Calculated properties

compound; space group; case; method; ionisation energy [eV]
rhombohedral LaLuO₃ (lanthanum lutetium oxide); R-3; (10-11)-oriented surface, 9.6 Å thick layer; r2SCAN meta-GGA; 4.0
rhombohedral AlIn₄N₃P₂; R3m; (11-20)-oriented surface, 5.5 Å thick layer; r2SCAN+rVV10; 5.0